Within PBEsol, a 3-atom Ti cluster on Ru(0001), with a full layer of H in fcc hollows (best structure found, including reacted configurations) (remark: the same calculation in r2SCAN+rVV10 missed its lab check; it reacts with the surface, and a lower structure may well be missing) is found to have an energy gain per atom on clustering of isolated adatoms (positive if clustering is favorable) of 0.39 eV, an energy per atom relative to the bulk metal of -0.31 eV and an E_b = (E_slab + n E_atom − E_cluster/slab)/n of 6.13 eV. an Sn_6 cluster adsorbed on the α-cristobalite SiO2(101) surface at a coverage of 4.9 single silanols/nm² (best structure from the search, no reaction with the substrate) was studied in rev-vdW-DF2 (remark: the same calculation in r2SCAN+rVV10 missed its lab check), where its energy gain per atom on clustering of isolated adatoms (positive if clustering is favorable) equals 2.05 eV, its energy to remove one atom from the cluster as an isolated adatom equals 2.85 eV, its fragmentation energy into adsorbed clusters of 4 and 2 atoms equals 3.44 eV and its fragmentation energy into adsorbed clusters of 3 and 3 atoms equals 4.08 eV. Within r²SCAN+rVV10, a 6-atom Bi cluster on Si(100)-(2×1), with one H on each dimer atom (lowest form found, unreacted with the surface) (remark: this method missed its lab check; rests on an intact structure that is metastable against reacting with the surface) is found to have an energy gain per atom on clustering of isolated adatoms (positive if clustering is favorable) of 1.82 eV, an energy to remove one atom from the cluster as an isolated adatom of 2.36 eV and a fragmentation energy into adsorbed clusters of 3 and 3 atoms of 2.71 eV. Within r²SCAN+rVV10, a cluster of 5 W atoms on the clean (100) surface of distorted cubic TaN (best structure from the search, no reaction with the substrate) (remark: this method missed its lab check; rests on an intact structure that is metastable against reacting with the surface; the slab's magnetism may be an artefact; a soft, vacancy-free slab, unlike the real crystal) is found to have an energy gain per atom on clustering of isolated adatoms (positive if clustering is favorable) of 1.93 eV, an energy per atom relative to the bulk metal of 2.22 eV, an E_b = (E_slab + n E_atom − E_cluster/slab)/n of 6.14 eV and a fragmentation energy into adsorbed clusters of 3 and 2 atoms of 3.68 eV. a 5-atom Cu cluster on hydroxylated α-Al2O3(0001), with 15.3 bridging OH per nm² (lowest form found, unreacted with the surface) was studied in rev-vdW-DF2 (remark: the same calculation in r2SCAN+rVV10 missed its lab check), where its energy gain per atom on clustering of isolated adatoms (positive if clustering is favorable) equals 1.20 eV, its energy to remove one atom from the cluster as an isolated adatom equals 1.35 eV, its energy per atom relative to the bulk metal equals 1.55 eV, its E_b = (E_slab + n E_atom − E_cluster/slab)/n equals 2.05 eV and its fragmentation energy into adsorbed clusters of 3 and 2 atoms equals 1.37 eV. Within PBEsol, Ag_3/O-TiN(111) (full O layer on the next N sites) (best structure from the search, no reaction with the substrate) (remark: the same calculation in r2SCAN+rVV10 missed its lab check; an idealized termination) is found to have an energy gain per atom on clustering of isolated adatoms (positive if clustering is favorable) of 0.68 eV, an energy to remove one atom from the cluster as an isolated adatom of 1.76 eV, an energy per atom relative to the bulk metal of 1.31 eV and an E_b = (E_slab + n E_atom − E_cluster/slab)/n of 1.78 eV. Within r²SCAN+rVV10, Al(111)-supported Ag2 cluster (best structure from the search, no reaction with the substrate) (remark: this method missed its lab check) is found to have an energy gain per atom on clustering of isolated adatoms (positive if clustering is favorable) of 0.16 eV, an energy to remove one atom from the cluster as an isolated adatom of 0.32 eV, an energy per atom relative to the bulk metal of 0.62 eV and an E_b = (E_slab + n E_atom − E_cluster/slab)/n of 2.55 eV. Ir6 cluster adsorbed on monolayer WSe2 (best structure from the search, no reaction with the substrate) was studied in rev-vdW-DF2 (remark: the same calculation in r2SCAN+rVV10 missed its lab check; the program warned about an electronic state), where its energy gain per atom on clustering of isolated adatoms (positive if clustering is favorable) equals 2.05 eV, its energy to remove one atom from the cluster as an isolated adatom equals 3.01 eV, its energy per atom relative to the bulk metal equals 2.82 eV, its E_b = (E_slab + n E_atom − E_cluster/slab)/n equals 4.89 eV and its fragmentation energy into adsorbed clusters of 3 and 3 atoms equals 4.99 eV. Cu(100)-supported Mo5 cluster (best structure from the search, no reaction with the substrate) was studied in RPBE (remark: the same calculation in r2SCAN+rVV10 missed its lab check; rests on an intact structure that is metastable against reacting with the surface), where its energy gain per atom on clustering of isolated adatoms (positive if clustering is favorable) equals 1.79 eV, its energy to remove one atom from the cluster as an isolated adatom equals 1.65 eV, its energy per atom relative to the bulk metal equals 1.68 eV, its E_b = (E_slab + n E_atom − E_cluster/slab)/n equals 3.97 eV and its fragmentation energy into adsorbed clusters of 3 and 2 atoms equals 1.66 eV. Within rev-vdW-DF2, Mo cluster with 5 atoms on a free-standing MoS2 single layer containing V_S at one in 16 top S sites (best structure from the search, no reaction with the substrate) (remark: the same calculation in r2SCAN+rVV10 missed its lab check; each separated part has a vacancy of its own) is found to have an energy gain per atom on clustering of isolated adatoms (positive if clustering is favorable) of 0.46 eV.